{"compound": "K5PtAuO2", "space_group": "P4/mmm, #123", "method": "revTPSS", "volume [Å³/atom]": 29.1}